First-principles data

Compound	Symmetry	Case	Functional	Remark	Result
trigonal InAl5As3Sb3	P3m1	S substitutional on Sb (site 3 of 3), 1 out of 9	r2SCAN+rVV10	doubtful: it includes the strain energy of another functional's geometry	substitution energy -0.5 eV
Sc3RhGaAl2Sn2	Amm2	(010) surface, 17.9 Å film	PBEsol	-	work function 3.8 eV
monoclinic Ir2In5	C2/c	(001) surface, thickness t = 11.4 Å	r²SCAN	-	surface energy 1.1 J/m²
trigonal YScAu2Ga2	P-3m1	(11-20) surface, thickness t = 4.4 Å	PBEsol	-	surface energy 1.5 J/m²
hexagonal YInO3	P6_3cm	Ni substitutional on In, 1 out of 6	r2SCAN+rVV10	-	net spin moment of the cell 3 μB; largest spin moment on one atom 1.991 μB
monoclinic Lu3ScC3	Cc	-	PBEsol	-	bulk modulus 108 GPa
monoclinic ordered Sn0.125Ge0.75Si0.125	Cm	neutral vacancy on the Ge sublattice (site 1 of 12), simulation box of 32 atoms	r²SCAN	-	density of states within about 0.4 eV of the Fermi level 0.148 states/eV per atom
Y3Sn7	Cmmm	-	r²SCAN	-	formation energy -0.6 eV per atom